Simulation summary

According to vdW-DF-C09, Ag incorporated on the Sr sublattice (Ag_Sr) in SnSrBaO₄ in Cmcm (sublattice concentration 1/6) has a total spin magnetic moment of the cell of 0.999 Bohr magnetons and a largest local spin magnetic moment μ_spin of 0.186 Bohr magnetons.
At the r2SCAN+rVV10 level, a neutral F vacancy (site 2 of 3) in Mn3ZnF8 in C222 (36-atom cell) (remark: not the ground state) shows a total spin magnetic moment of the cell of 44 Bohr magnetons and a largest local spin magnetic moment μ_spin of 4.444 Bohr magnetons.
At the r2SCAN+rVV10 level, N incorporated on the O sublattice (N_O) (site 7 of 8) in Ru₃Ca₂O₈ in P1 (sublattice concentration 1/16) shows a total spin magnetic moment of the cell of 5 Bohr magnetons and a largest local spin magnetic moment μ_spin of 1.319 Bohr magnetons.
According to r2SCAN, Al incorporated on the Zn sublattice (Al_Zn) in MnBi₂ZnO₆ in R3 (sublattice concentration 1/4) has a total spin magnetic moment of the cell of 13 Bohr magnetons and a largest local spin magnetic moment μ_spin of 3.393 Bohr magnetons.